Calculated properties

When gaseous HfHCl (name: chlorohydridohafnium) is calculated with ωB97X-D3(BJ), the harmonic wavenumber (mode 1 of 3 in ascending order) is 304 cm-1, the harmonic wavenumber (mode 2 of 3 in ascending order) is 386 cm-1 and the harmonic wavenumber (mode 3 of 3 in ascending order) is 1700 cm-1.
When the band of the antisymmetric C-H stretch of CH3 bonded to N (the lower in wavenumber of 2 such; 2 modes per cell) at the reacting site after the step N-H* + Hf(NEtMe)4 → N-Hf(NEtMe)3* + HNEtMe on β-phase Si$_{3}$N$_{4}$ (0001) surface with areal densities of 6.0 NH$_{2}$/nm² and 6.0 NH/nm² (cell covering 1.5 square nanometres) is calculated with r2SCAN+rVV10 (remark: such values missed their lab check in r2SCAN+rVV10; the product may have lower forms), the harmonic wavenumber (intensity-weighted mean) is 2956 cm-1, the anharmonic wavenumber (Morse estimate) is 2823 cm-1 and the harmonic wavenumber with D in place of H is 2185 cm-1.
When the band of the C-C stretch of CH bonded to two C and Ru (mixed with the bend of CH bonded to two C and Ru; the higher in wavenumber of 2 such; one mode per cell) at the reacting site after the step O-H* + Ru(EtCp)(dmpd) → O-Ru(EtCp)* + Hdmpd (dmpd = 2,4-dimethylpentadienyl) on α-cristobalite SiO2(101) with 4.9 single silanols per nm² (1.6 nm² cell) is calculated with r2SCAN+rVV10 (remark: such values missed their lab check in r2SCAN+rVV10; the product may have lower forms), the harmonic wavenumber is 1478 cm-1.
When the C-Ge pair (C$_{i}$–Ge$_{Si}$) in diamond cubic Si [#227] (charge +1, Cs symmetry, local vibrational mode: the highest of 2) is calculated with RPBE at r2SCAN's lattice, the harmonic wavenumber (64-site cell, one k-point) is 883 cm-1.
When the vacancy-Al pair (V$_{Y}$–Al$_{Y}$) in cubic Y$_{2}$O$_{3}$ [#206] (charge -3, C1 symmetry, local vibrational mode: the 2nd highest of 2 found about its light atoms, mostly of atoms other than the defect's Al) is calculated with RPBE at r2SCAN's lattice (remark: its lab check passed, but had no case like this), the harmonic wavenumber is 675 cm-1.
We ran PBEsol on the band of the Al-N stretch of NH2 bonded to Al and Hf (one mode per cell) at the reacting site after the step N-H* + HfCl4 → N-HfCl3* + HCl on AlN(10-10) with NH$_{2}$ and H coadsorbed one per site on all first-layer Al and N atoms respectively (cell covering 0.9 square nanometres) (remark: the product may have lower forms; less sure, as it couples to atoms that were held) and found that its harmonic wavenumber is 609 cm-1.
When gaseous PCl2⁺ (singlet, cation of: phosphorus dichloride) is calculated with ωB97X-D3(BJ), the harmonic wavenumber (mode 1 of 3 in ascending order) is 250 cm-1, the harmonic wavenumber (mode 2 of 3 in ascending order) is 644 cm-1 and the harmonic wavenumber (mode 3 of 3 in ascending order) is 671 cm-1.
When the band of the scissor of NH2 bonded to two Mo (one mode per cell) at the reacting site after the step NH3 → NH2* + H* (NH3 dissociates at a bond to H) on clean Mo(110) surface (cell covering 1.1 square nanometres) is calculated with rev-vdW-DF2 (remark: such values missed their lab check in r2SCAN+rVV10; the product may have lower forms), the harmonic wavenumber is 1495 cm-1.
We ran PBEsol at r2SCAN's lattice on N on O's site next to interstitial H in HfSiO4 [I41/amd] (charge 0, C1 symmetry, local vibrational mode: the 3rd highest of 3, a bend or wag of H across its bond to N, in a phonon gap) (remark: its lab check passed, but had no case like this) and found that its harmonic wavenumber is 748 cm-1.
When the band of the torsion of OH bonded to Ga (the higher in wavenumber of 2 such; 2 modes per cell) on hydroxyl-terminated beta-Ga$_{2}$O$_{3}$(010) with 5.8 terminal and 5.8 bridged OH per nm² (cell covering 1.4 square nanometres) is calculated with rev-vdW-DF2 (remark: such values missed their lab check in r2SCAN+rVV10), the harmonic wavenumber (intensity-weighted mean) is 707 cm-1.
When Sc on Si's site next to interstitial H in 4H-SiC [P63mc] (4H polytype, charge 0, Cs symmetry, local vibrational mode: the 3rd highest of 4, a bend or wag of H across its bond to C) is calculated with PBEsol at r2SCAN's lattice (remark: may lie within the host's longitudinal optical band), the harmonic wavenumber is 954 cm-1.
We ran r2SCAN+rVV10 on a loss peak (mostly the O-H stretch of hydrogen-bonded OH bonded to two Hf) in the infrared difference spectrum (after less before, reacting groups only, field normal to the surface, 20 cm-1 line width) of the step O-H* + ZnEt2 → O-ZnEt* + C2H6 on hydroxylated m-HfO$_{2}$(-111) surface (OH coverage: 2.3 nm⁻² terminal, 2.3 nm⁻² bridging) (cell covering 1.3 square nanometres) (remark: such values missed their lab check in r2SCAN+rVV10; the product may have lower forms) and found that its harmonic wavenumber is 3112 cm-1.